Calculated properties

crystal, symmetry, system, theory, remark, result
clean Si-Co-Si trilayer-terminated CoSi₂(111), -, "Ti atom (in I3Ti; bonded to 3 I, and to 4 Si and 3 Co of the surface) of reacted TiI4 (split into I3Ti (on Co and Si) and I (on Co and Si)), surface coverage 0.91 nm⁻²", PBEsol ΔSCF on r2SCAN+rVV10 geometries, not checked against measurements; other products may be lower; less sure for a transition metal in a compound, "core-level Ti 2p3/2 binding-energy shift (relative to Ti bonded to 4 I in gaseous titanium tetraiodide, after adding the adsorbate-free surface's work function) -3.39 eV"
C in place of O with additional H near the interface of amorphous SiO₂ atop amorphous InGaZnO₄ in model 2, -, 3.7 angstroms inside the InGaZnO₄ (amorphous) from interface 1, hybrid DFT (HSE06), one site in one model; includes a wider rearrangement of the stack; an unsure charge correction; the passivant doesn't stay bonded at the defect; its depth differs with its charge; not checked against measurements, "binding energy versus interstitial H 5.0 Å into amorphous InGaZnO₄, positive if bound, p-type limit with E_F at the a-InGaZnO₄ VBM -0.52 eV; binding energy (positive if bound) relative to interstitial H 5.0 Å into the amorphous InGaZnO₄, Fermi level at mid-gap of amorphous InGaZnO₄ -0.52 eV; energy to release H to an interstitial site 5.0 Å into amorphous InGaZnO₄, Fermi level at the CBM of amorphous InGaZnO₄ -0.52 eV"
"hydroxylated monoclinic HfO2(001), with 7.6 bridging OH per nm²", -, "C atom (bonded to 2 H, O and C) of intact adsorbed EtOH, coverage 0.95 per nm²", r2SCAN on r2SCAN+rVV10 geometries, -, "ground-state QTAIM charge of C 0.40 e; atoms-in-molecules (AIM) charge on C with the core vacancy present and its charge counted -0.58 e; screening electrons gained by the adsorbate with the core hole (Bader count, which overstates charge transfer) 0.12"
SiO2 on Si(001), -, "added C atom (bonded to 3 H at 1.08 to 1.09 Å and 1 Si at 1.86 Å; 0.7 Å into the amorphous SiO2 from the interface) at a Si dangling bond (backed by three Si, a model of the Pb1 centre) with added CH3 (charge 0; 0.5 Å into the amorphous SiO2 from the interface) in a stack", hybrid DFT (HSE06), one small model of the interface, ground-state intrinsic atomic orbital charge q_IAO of C -0.77 e
α-quartz SiO₂, No. 154, "zirconium–zirconium defect pair (Zr_Si–Zr_Si), charge -1, spin 1/2, about C1 symmetry, nucleus: O with 1 Si at 1.59 Å and 1 Zr at 1.97 Å, 1.97 Å from the atom with the most spin", r2SCAN on HSE06 geometries, "a lower, rearranged state exists", ¹⁷O quadrupole coupling constant -2.49 MHz; site spin magnetisation (Voronoi-cell integration) 0.021 electrons
amorphous In-Ga-Zn oxide (In:Ga:Zn = 10:1:1), -, "In atom (bonded to 6 O at 2.07 to 2.53 Å), defect-free, quenched sample 7", r2SCAN with semicore states, "such values missed their lab check, which had only other elements; a learned potential made the glass; the sign means little, as η is near 1", ¹¹⁵In nuclear quadrupole coupling constant (C_Q) -309 MHz
"hydroxylated α-Al₂O₃(0001), with 15.3 bridging OH per nm²", -, "reaction O-InMe2* + H2O → O-InMe(OH)* + CH4 (co-reactant's ligand exchange; following O-H* + InMe3 → O-InMe2* + CH4; the grafted In is bonded to one O and one OH of the surface), 1.37 nm² supercell", r2SCAN+rVV10, -, ZPE contribution to E_a (from the adsorbed state) -0.15 eV; zero-point correction to E_TS − E(separated reactants) -0.05 eV; vibrational zero-point contribution to the adsorption energy ΔE_ads in the pre-reaction complex 0.10 eV; vibrational zero-point energy of the separated products relative to the separated reactants 0.03 eV
amorphous InGaO_x (In/Ga = 1/5), -, "O atom (bonded to 1 In and 2 Ga; 2.95 Å from the defect) at an O vacancy (charge 0; the missing O was bonded to 1 In and 2 Ga; nearest metals In at 1.4 Å, Ga at 1.5 Å, Ga at 2.5 Å, In at 3.4 Å and Ga at 3.6 Å)", LAK on r2SCAN geometries, such values missed their lab check; a learned potential made the glass, ¹⁷O quadrupole coupling C_Q (eQV_zz/h) 5.06 MHz
amorphous In-Ga-Zn oxide (In:Ga:Zn = 2:3:1), -, "In atom (bonded to 4 O and 1 H; to 5 O without the defect; 1.96 Å from the defect) at interstitial H (charge -1; as H on metal; nearest metals Ga at 1.6 Å, In at 2.0 Å, Zn at 3.0 Å, Ga at 3.1 Å and In at 3.5 Å)", DFT (r2SCAN), "not checked against measurements; a learned potential made the glass; usually not the lowest form at this charge; includes a lasting rearrangement of the glass; without the cell's charged background, about 0.2 eV higher per unit of positive charge; with the core hole its sign may differ", "initial-state In 1s core-level shift (CLS) from the mean In binding energy in the defect-free film -0.04 eV; initial-state contribution to the In 1s binding energy shift, referenced to the same atom with no defect present 0.04 eV"
extra Sb atom in hydrogenated amorphous silicon carbide (SiC:H) with 42% H, -, "charge state q = 0, lowest-energy site per supercell, averaged over supercells", HSE06 on r2SCAN geometries, not checked against measurements; the glass is a bond-switching model, solution energy relative to an isolated Sb atom -0.53 eV
CH₃CH(CH)O* → CH₃CHCH* + O* on the Si/Ti-terminated C54-TiSi₂(131) surface (lattice parameters a < b < c), -, -, harmonic transition-state theory on optB88-vdW//rev-vdW-DF2, the same calculation in rev-vdW-DF2 missed its lab check on barriers, log10 of the forward rate coefficient in s⁻¹ at 200 °C 6.8; log10 of the forward rate coefficient in s⁻¹ at 300 °C 7.9; log10 of the forward rate coefficient in s⁻¹ at 400 °C 8.8; base-10 logarithm of the per-site reverse rate constant in s⁻¹ at 300 °C and unit coverages -4.6
dissociation of adsorbed Ni(CH₂CHCH₂)₂ into adsorbed Ni(CH₂CHCH₂) and CH₂CHCH₂ on Si-terminated NiSi₂(111) with 7.8 preadsorbed H atoms per nm², -, surface cell area 1.15 nm², r2SCAN+rVV10//rev-vdW-DF2, "the same calculation in rev-vdW-DF2 missed its lab check on clean surfaces' barriers; the layer rearranges into a higher form than its reference, and a lower one may exist", activation barrier relative to the adsorbed reactant 0.32 eV